Simulation summary

| formula | space group | system | functional | remark | result | observed |
|---|---|---|---|---|---|---|
| ordered In0.4Al0.6P | R3m | - | PBEsol | - | mean electron mass 0.35 m_e | - |
| Cu2RhTi | I4/mmm | Hf incorporated on the Ti sublattice, site fraction 1/9 | MACE-MPA-0 (machine-learned potential) | - | substitution energy -0.36 eV | - |
| Zr4NbCN4 | Cm | - | PBEsol | - | density of states within about 0.4 eV of the Fermi level 0.347 states/eV per atom | - |
| Bi2MgCaRb2 | P-4m2 | - | PBEsol+D3(BJ) | - | calculated widest gap near the Fermi level 0.435 eV; calculated gap between filled and empty levels 0.435 eV | - |
| Zn9Cu2Ca | P6/mmm | In incorporated on the Zn sublattice (8-fold site), site fraction 1/27 | LDA | doubtful: it includes the strain energy of another functional's geometry | substitution energy -0.14 eV | - |
| W3TaSe5Te3 | P3m1 | Cl incorporated on the Se sublattice (site 1 of 5), site fraction 1/15 | r2SCAN+rVV10 | - | lattice constant a 3.419 Å; lattice constant c 26.83 Å; mean distance from the doped site to its 3 nearest neighbours 2.565 Å; change in volume per atom -0.759 % | - |
| AgAu4Mn | P4/mmm | - | PBEsol | not the ground state | volume 16.6 Å³/atom | - |
| Al3PAsSb | C2221 | - | r2SCAN | - | lattice constant a 5.788 Å; lattice constant b 17.23 Å; lattice constant c 5.777 Å | - |
| Zn2IrSr | R-3m | (11-20)-oriented surface, t_film = 10.7 Å | r2SCAN | - | surface energy 1.16 J/m2 | - |
| AlGa3In3Sb7 | Cm | neutral interstitial H, 42-atom supercell | r2SCAN+D3(BJ)-ATM | doubtful | net spin moment of the cell 0.500 μB; largest spin moment on one atom 0.031 μB | - |
| Sn4CoFe | I422 | neutral antisite Sn on the Fe sublattice, 24-atom supercell | BEEF-vdW | - | density of states within about 0.4 eV of the Fermi level 0.731 states/eV per atom; spin polarisation near the Fermi level -22.61 %; largest spin moment on one atom 2.008 μB | - |
| HfZr3N4O2 | Amm2 | - | MACE-MPA-0 (machine-learned potential) | - | bulk modulus 131 GPa | - |
| Bi2RuNaO6 | P21/c | (001)-oriented surface, t_film = 4.0 Å | PBEsol | not the ground state | electron affinity 4.03 eV | - |
| Rh2UGe2 | P4/nmm | (100)-oriented surface, t_film = 6.2 Å | r2SCAN+SOC | not the ground state | work function 4.11 eV | - |
| Ni2BaAs2O8 | R-3 | - | r2SCAN | - | lattice constant a 4.947 Å; lattice constant c 23.72 Å | a = 4.94, c = 23.43 Å (4.2 K) |
| Zn5Ni3La2 | P-4m2 | neutral Ni-site vacancy (5-fold site), 30-atom cell, μi = μi(pure element) | HSE06 | doubtful: it includes the strain energy of another functional's geometry | defect formation energy 0.67 eV | - |
| Mg3V2O8 (magnesium orthovanadate) | Cmce | Ca incorporated on the Mg sublattice (site 2 of 2), site fraction 1/6 | v2-sregTM | - | calculated widest gap near the Fermi level 3.517 eV; calculated gap between filled and empty levels 3.517 eV | undoped Mg3V2O8 (Cmce): optical gap 3.85 eV (fundamental absorption boundary, optical absorption) |
| PuBr3-type neodymium bromide | - | 2D slab, N = 2 layers | HSE03 | - | ionization energy 7.43 eV | - |
| ordered GaTe0.625Se0.125S0.25 | Pm | - | HSE06+D3(BJ) | - | calculated band gap 1.28 eV | - |
| CaPt2ZnSi | P4/nmm | neutral Zn vacancy, 30-atom cell | PBEsol | - | density of states within about 0.4 eV of the Fermi level 0.449 states/eV per atom | - |
| Sr2WAgO6 | C2/m | neutral H interstitial, 30-atom cell | PBEsol | - | density of states within about 0.4 eV of the Fermi level 0.205 states/eV per atom | - |
| LaRhNP | P4/nmm | - | PET-MAD-S 1.6 (machine-learned potential) | - | lowest optical phonon at the zone centre (negative if imaginary) 98.36 cm⁻¹ | - |
| Cu3Ni3Sb2 | Fmmm | - | SG4 | - | calculated band gap 0.00 eV | - |
| Zn5MgSeTe5 | P1 | Hg incorporated on the Zn sublattice (site 1 of 5), site fraction 1/10 | r2SCAN | - | calculated widest gap near the Fermi level 1.481 eV; calculated gap between filled and empty levels 1.481 eV | - |
| Th3P4-type zirconium(IV) nitride | - | Re incorporated on the Zr sublattice, site fraction 1/12 | r2SCAN | - | mean distance from the doped site to its 8 nearest neighbours 2.307 Å; change in volume per atom 0.417 % | - |
| Cu6Y2Ca | P6/mmm | - | r2SCAN+SOC | - | density of states within about 0.2 eV of the Fermi level 0.520 states/eV per atom | - |
| ordered Si1.5Sn0.5C | P3m1 | O incorporated on the C sublattice (site 2 of 4), site fraction 1/12 | r2SCAN | - | substitution energy -2.99 eV | - |
| Sn3Pd12Ti | P4/mmm | neutral antisite Pd on the Sn sublattice (site 2 of 2), 32-atom supercell | r2SCAN | - | density of states within about 0.4 eV of the Fermi level 0.537 states/eV per atom | - |
| LiHAlPO5 | P-1 | neutral Al vacancy (site 1 of 2), 36-atom cell | r2SCAN+rVV10 | - | net spin moment of the cell 3 μB | - |
| GaKSb4 | Pnma | neutral Sb-site vacancy (site 3 of 4), 48-atom supercell | r2SCAN | - | mean outward shift of the defect site's first shell of neighbours -0.313 Å; largest shift of a host atom 0.659 Å | - |
| Ca2Al2O5 (dicalcium aluminate) | Ima2 | Na incorporated on the Al sublattice (4-fold site), site fraction 1/8 | AM05 | doubtful: the moment doesn't fit the electron count, so bands are partly filled on this k-mesh | net spin moment of the cell 1.778 μB; largest spin moment on one atom 0.398 μB | - |
| Bi2AuMg6 | P-62m | - | HISS | - | calculated band gap 0.00 eV | - |